We ran DFT (PBE) on Al3BP4 (No. 215) and found that its ΔEf is -0.42 eV atom⁻¹.
When Sn3GeS7Se (P3m1) is calculated with PBE+D3(BJ), the ΔEf is -0.46 eV atom⁻¹.